DFT results

formula  space group  system  functional  mean atomic volume [A^3/atom]
Cr<sub>6</sub>Cu<sub>2</sub>CN  Fm-3m  +1.2% biaxial strain in the (111) plane  r2SCAN  10.9
lithium aluminum telluride  R-3m  -  SevenNet-l3i5 (machine-learned potential)  24.9